Calculated properties

Formula, System, Method, Remark, Activation energy relative to the separately adsorbed reactants [eV]
the reaction CH2CHCHCHO* + O* → CH2CHCHCO* + OH* on Rh(211), -, r2SCAN+rVV10//rev-vdW-DF2, the same calculation in rev-vdW-DF2 missed its lab check; the slab's lower magnetic state isn't used, 1.55
reaction Ru(Me-amd)* + H* → Ru* + HMe-amd* on Ru(0001), "HMe-amd: N,N'-dimethylacetamidine, Me-amd: N,N'-dimethylacetamidinate", r2SCAN+rVV10//rev-vdW-DF2, "the same calculation in rev-vdW-DF2 missed its lab check; the saddle is only one stage's, and another may be higher; DFT didn't follow the whole path", 1.44
the reaction CH2CHC(O)CHCHCCH* + O* → CHCHC(O)CHCHCCH* + OH* on Mo(110), -, RPBE//rev-vdW-DF2, -, 1.51
*Ir(CH2CHCH2)(CO)3 + *O → *Ir(CH2CHCH)(CO)3 + *OH on Ir(211), -, r2SCAN+rVV10//rev-vdW-DF2, "the same calculation in rev-vdW-DF2 missed its lab check; the barrier may be far too high, as the path may not begin at the reactant's lowest pose; further bonds break past the saddle", 1.94